First-principles data

Crystal & Symmetry & Theory & N(EF) [per eV per atom] \\
\hline
Sn3SbTe2 & I4mm & r²SCAN+rVV10 & 0.33 \\